According to r²SCAN, an O atom (bonded to 1 In and 2 Ga; 3.92 Å from the defect) at an O vacancy holding one H (charge -1; as H on metal; the missing O was bonded to 1 In and 2 Ga; nearest metals Ga at 1.3 Å, Ga at 1.8 Å, In at 2.4 Å, Ga at 3.1 Å and Ga at 3.6 Å) in a-In-Ga-O (cation ratio In:Ga = 1:5) (remark: such values missed their lab check; a learned potential made the glass; the structure isn't a minimum in HSE06; it may ionize in a larger cell; metals trap two of the electrons, and in HSE06 such forms are almost never as stable as charge +1) has a ¹⁷O QCC (C_Q) of 5.21 MHz and an EFG asymmetry parameter η of 0.40. At the r2SCAN+rVV10 level, the band of the rock of CH3 bonded to N (mixed with the antisymmetric N-C stretch of CH3 bonded to N; the 3rd highest in wavenumber of 3 such; 6 modes per cell) at the reacting site after the step N-H* + Hf(NMe2)4 → N-Hf(NMe2)3* + HNMe2 on β-Si3N4(10-10) (NH2: 4.5 nm⁻², NH: 4.5 nm⁻²) (in-plane cell area of 1.3 nm²) (remark: such values missed their lab check in r2SCAN+rVV10; the product may have lower forms) shows an ω_harm (lowest mode of the band) of 1073 cm^-1 and a harmonic vibrational frequency of the band's highest mode of 1106 cm^-1. At the HSE level, Hf on Al's site next to Zr on Al's site in α-Al2O3 [R-3c] (charge +1, spin 1/2, about C3 symmetry, nucleus: O with 2 Al at 1.86 to 1.87 Å, 1 Hf at 2.13 Å and 1 Zr at 2.18 Å, 2.18 Å from the atom with the most spin, mean of 3 alike) shows a ¹⁷O A_iso of -8.42 MHz, a ¹⁷O dipolar hyperfine coupling T (A∥ = a_iso + 2T) of -5.17 MHz, an oxygen-17 quadrupole coupling constant (QCC) of -2.89 MHz, an EFG asymmetry parameter η of 0.66, a net spin within the atom's Voronoi cell of 0.052 electrons and an integrated s spin density inside the atomic PAW sphere of 0.001 electrons. At the r2SCAN+rVV10 level, the ZrCl4 + bare rutile GeO2(110) system (molecularly adsorbed at 0.93 per nm²) (remark: not checked against measurements; depends on the slab's thickness) shows an adsorbate binding energy E_b (more negative = stronger binding) of -2.38 eV. According to r²SCAN, rhodium interstitial in amorphous Ta3N5 (charge state q = +1, lowest-energy site per supercell, averaged over supercells) (remark: this method missed its lab check; a learned potential made the glass) has a nearest-neighbor distance of Rh of 2.04 Å. According to r2SCAN on HSE06 geometries, Os_{Sn} in rutile SnO2 (charge +3, spin 1/2, about D2h symmetry, nucleus: Sn with 6 O at 2.03 to 2.18 Å, 3.24 Å from the atom with the most spin, mean of 2 alike) has a net spin within the atom's Voronoi cell of 0.021 electrons. At the r2SCAN-D4//ωB97X-D3(BJ) level, the product complex of the gas-phase ligand exchange Sc(MeCp)3 + AlCl3 → Sc(MeCp)2Cl + Al(MeCp)Cl2 (total electron spin 0) (remark: not checked against measurements) shows a H − H(separated reactants) at 298 K of -177.4 kJ/mol. According to r²SCAN, O trapped at a vacancy of Ni in NiSi2 [Fm-3m] (nearest neighbors of O: 2 Si) (remark: not checked against measurements) has a binding energy E_b between the vacancy and the O interstitial (zero-point vibrations omitted, positive if binding is favourable) of 1.10 eV and an interstitial O–vacancy binding energy including zero-point energy (positive = attractive) of 1.11 eV. At the r²SCAN level, an N dangling bond (backed by two Si) near the interface of nitrided SiO2 on Si0.75Ge0.25(110) strained to Si (0.3 Å into the amorphous SiO2 from interface 2, total charge -1, reaction: N-H + H in a bond of the channel → bare N + H2) (remark: one path at one site in one model; the bonds that change differ from those named; not checked against measurements) shows an E_a,fwd of 1.20 eV, a barrier height for the reverse reaction of 0.70 eV and a ΔE = E_final − E_initial of 0.51 eV. At the r2SCAN+rVV10 level, a free-standing (100) film of 6 cation layers cut from polar orthorhombic (Pca21) HfO2 (polar axis c, 1×2 cell, bare, doped with 1 La for Hf and 1 F for O per 51 Å² cell, dopants in the outermost cation layer) (remark: not checked against measurements; the doped film is only metastable) shows an average change in bond vectors upon doping, cation layer 1 counted from the surface near the dopants of 0.33 Å, an average change in bond vectors upon doping, cation layer 2 counted from the surface near the dopants of 0.11 Å, an average change in bond vectors upon doping, cation layer 3 counted from the surface near the dopants of 0.02 Å, an average change in bond vectors upon doping, cation layer 4 counted from the surface near the dopants of 0.01 Å, an average change in bond vectors upon doping, cation layer 5 counted from the surface near the dopants of 0.01 Å and an average change in bond vectors upon doping, cation layer 6 counted from the surface near the dopants of 0.00 Å. At the HSE level, a Hf atom (bonded to 6 O at 1.96 to 2.81 Å and 1 H at 1.99 Å; bonded to the added H; 1.2 Å into the orthorhombic Hf0.5Zr0.5O2 from the interface) at an O vacancy with added 2 H (charge +2; 0.7 Å into the amorphous SiO2 from the interface) in a stack of amorphous SiO2 with an orthorhombic Hf0.5Zr0.5O2(100) overlayer (remark: one small model of the interface; the alloy is an ordered stand-in; includes a wider rearrangement of the stack) shows a ground-state Hf partial charge from intrinsic atomic orbitals of 1.52 e. At the LAK on r2SCAN geometries level, an O atom (bonded to 3 Ga at 1.83 to 1.99 Å) in amorphous Ga2O3 (defect-free, quenched sample 7) (remark: such values missed their lab check; a learned potential made the glass) shows a ¹⁷O QCC (C_Q) of 5.71 MHz. According to B2GP-PLYP-D3(BJ)//ωB97X-D3(BJ), the gas-phase dissociative ionization e⁻ + SeMe(NHtBu) → Se(NHtBu) + CH3⁺ + 2 e⁻ (remark: not checked against measurements) has a minimum energy thermochemically required for the reaction at 0 K of 11.95 eV. According to optB88-vdW//rev-vdW-DF2, the WSi2(112) surface reaction SiHCl3* → SiCl3* + H* (tetragonal structure, Si-terminated slab, 14.5 at./nm² of preadsorbed Si) (in-plane cell area 1.24 nm²) (remark: not checked against measurements; an adsorbed state may be short-lived; the surface itself rearranges; the search may have missed a lower arrangement of the layer) has a reaction energy E_rxn, non-interacting separate adsorbates of -1.94 eV. According to r2SCAN ΔSCF on r2SCAN+rVV10 geometries, a surface O atom (bonded to H, and to B of the adsorbate; donating an H bond to O; 0.5 Å above the adsorbate-free surface's top heavy atom) beside reacted BCl3 (split into BCl2HO (with OH from the slab, with no bond to the surface) and Cl (on Ge)) on OH/H-terminated Ge(100)-(2×1) (one of each per dimer, all OH on the same side of the dimer row) (adsorbed at an areal density of 0.78/nm²) (remark: its lab check passed, but had no case like this; other products may be lower) has a binding energy E_b of the oxygen 1s level with respect to the vacuum level of the surface without adsorbates (calibrated to one measured line) of 536.96 eV. At the rev-vdW-DF2 level, Ir(CH2CHCHCH2)(ads) → Ir(ads) + CH2CHCHCH2(ads) on Ir(100) (remark: this method missed its lab check) shows an activation energy from the adsorbed reactant of 0.95 eV.